(101) surface of α-cristobalite SiO<sub>2</sub> with 4.9 Q³ silanols/nm², those unreacted O-H bonds that were held in place (6 per cell) around the step O-MoCl3(OH)* + H2O → O-MoCl2(OH)2* + HCl (earlier: MoCl5 binds at O-H and loses Cl as HCl, then H2O replaces the grafted group's Cl with OH, releasing HCl), 1.6 nm² cell | finite-field PBEsol (remark: not checked against measurements; each bond is taken as a local mode) | ΣI_IR of their stretches (before the step, E ∥ surface normal): 253 km/mol
β-Si<sub>3</sub>N<sub>4</sub>(0001) surface terminated with 6.0 NH<sub>2</sub> and 6.0 NH per nm², those unreacted N-H bonds that were held in place (11 per cell) around the step N-MoF5* + NH3 → N-MoF4(NH2)* + HF (earlier: MoF6 binds at N-H and loses F as HF; one surface proton had also moved), 1.5 nm² cell | finite-field PBEsol (remark: not checked against measurements; each bond is taken as a local mode) | ΣI_IR of their stretches (before the step, E ∥ surface normal): 129 km/mol